Calculated properties

formula	symmetry	method	formation enthalpy [eV/atom]
InGaNAs	No. 24	GGA-PBE	0.03